Computed values

Calculations on C₈H₁₈N₂Te₄ (C2/m, monoclinic) (pressurized to 2 GPa) with HSE06+D3(BJ) yield an electron effective mass of 1.09 m_0.

With HSE06, we obtain for Li₄OBr₂ (I4/mmm, tetragonal) (+1% (110) biaxial strain) an electron effective mass of 0.42 m_0.

Calculations on Cu₂InAlO₄ (P2/m, monoclinic) ((100) plane strained biaxially by +1%, remaining dimensions unchanged) with r2SCAN+D4 yield an electron effective mass of 0.55 m_0.

Calculations on α-Zn2V2O7 (C2/c) with vdW-DF-cx (remark: doubtful) yield an electron effective mass of 2.64 m_0.

Calculations on TlC₄O₂F₂ (P-1, triclinic) (ε_[010] = -1.5%, uniaxial) with PBEsol yield an electron effective mass of 1.33 m_0.

With r2SCAN, we obtain for LuBi3Mo4N12 (C2) an electron effective mass of 1.47 m_0.

Calculations on C₁₀H₁₂O₈ (P-1, triclinic) (pressurized to 6 GPa) with mBJ yield an electron effective mass of 5.06 m_0.

With mTASK, we obtain for Cs₄Ag₂AsP (Amm2, orthorhombic) (remark: doubtful) an electron effective mass of 0.56 m_0.

With PBEsol, we obtain for Ac2HfN2S2 (I4/mmm) an electron effective mass of 0.40 m_0.

Calculations on Cd₃HgTe₄ (Fmm2, orthorhombic) (ε_[110] = +1.5%, uniaxial) with HSE06 yield an electron effective mass of 0.07 m_0.

With rev-vdW-DF2, we obtain for Ca5Se2I6 (C2/m) an electron effective mass of 0.65 m_0.

With r2SCAN, we obtain for CuCr₂IO₆ (R3, rhombohedral) an electron effective mass of 1.16 m_0.

Calculations on Ba₅BiPO₂ (Cm, monoclinic) with HSE06 yield an electron effective mass of 0.78 m_0.

Calculations on LiNbO3-type MgTiO₃ (+1% (0001) biaxial strain) with HLE16 (remark: doubtful) yield an electron effective mass of 2.30 m_0.

With rev-vdW-DF2, we obtain for Sn₂MgO₃ (Pmn2₁, orthorhombic) an electron effective mass of 0.45 m_0.

Calculations on Li₆PO₅Br (F-43m, cubic) (+1.5% (001) biaxial strain) with r2SCAN yield an electron effective mass of 0.56 m_0.